First-principles data

## AlAgMgSe3 (space group Cm), -1% [010] uniaxial strain
GGA-PBEsol results
hole mass (harmonic mean over directions): 0.844 m_e
energy relative to the unstrained cell: 0.403 meV/atom
uniaxial stress, positive in tension: -0.492 GPa